{"formula": "antimonselite (Sb2Se3)", "measured": "band gap 1.2 eV (300 K)", "xc": "PBEsol+D3", "computed band gap [eV]": 0.9}
{"formula": "Ba2FeNbO6", "sg": "#225", "xc": "r2SCAN", "computed band gap [eV]": 1.0}
{"formula": "MnPtAl", "sg": "#194", "xc": "vdW-DF-cx", "computed band gap [eV]": 0.0}
{"formula": "Sc2GeO4", "sg": "#166", "case": "at 3 GPa", "xc": "HSE06", "computed band gap [eV]": 3.1}
{"formula": "HfTi2Te6", "sg": "#162", "case": "+2.4% biaxial strain in the (0001) plane, other dimensions held", "xc": "r2SCAN+D3(BJ)", "computed band gap [eV]": 0.0}
{"formula": "WMo2NbSe8", "sg": "#156", "xc": "vdW-DF2", "computed band gap [eV]": 0.0}
{"formula": "Mo16AgAu", "sg": "C2/m", "case": "+1.6% uniaxial strain along [100], other dimensions held", "xc": "HSE06", "computed band gap [eV]": 0.0}
{"formula": "K2SeCl2Br4", "sg": "I4/m", "xc": "PBEsol", "computed band gap [eV]": 1.8}
{"formula": "Fe2CoPdNi4", "sg": "#123", "xc": "PBEsol+DMFT", "computed band gap [eV]": 0.0}
{"formula": "Y2Ag", "sg": "#189", "case": "at 4 GPa", "xc": "HSE06", "computed band gap [eV]": 0.0}
{"formula": "TaMoN2", "sg": "P-6m2", "xc": "LDA", "computed band gap [eV]": 0.0}
{"formula": "COS", "sg": "#160", "xc": "DD-r2SCANH", "computed band gap [eV]": 8.6}